Simulation summary

PBEsol predicts that intermetallic Ti$_6$NbMo$_2$Ni$_3$ (Cmmm, no. 65) (remark: doubtful: it relaxed to a cell whose proportions differ from the given one's by over 8%) has a mean atomic volume of 14 Å^3/atom.

PBEsol predicts that D019 Fe3Ga (P63/mmc) (+1.6% biaxial strain in the (10-10) plane) has a c-axis lattice parameter of 4.178 Å, a mass density of 8.371 g cm⁻³, a ⟨d$_{NN}$⟩ of 2.456 Å, a shortest Fe–neighbor distance in the first coordination shell of 2.431 Å, a longest Fe bond length in the first coordination shell of 2.696 Å and a relative change in the (10$\bar{1}$0) interplanar spacing of -1.272 %.